Computed values

## SiO₂ with an amorphous structure, one CO2 molecule, at one cell's bottleneck, in a ring of 7 Si and 7 O atoms, centred 2.06 Å from the nearest atom of the undisturbed glass, closest contact C to O 2.55 Å
transition-state theory on r2SCAN+rVV10 results
remark: not checked against measurements; a learned potential made the glass; may hold only below about 10^4 Pa; uncertain by an order of magnitude or more; a real film may be far more permeable
log10 of that cell's dilute-gas permeability in mol/(m s Pa) at 25 °C: -26.2